Hf(NEtMe)4 adsorbed on α-cristobalite SiO2(101) with 4.9 F per nm², molecular adsorbate, areal density 0.61 nm⁻² by r²SCAN+rVV10 → shortest bond from adsorbate Hf to surface F 2.26 Å, shortest bond from adsorbate N to surface Si 1.86 Å, largest change in Hf-N bond length on adsorption 0.256 Å, largest change in C-N bond length on adsorption 0.040 Å, largest change in C-H bond length on adsorption -0.015 Å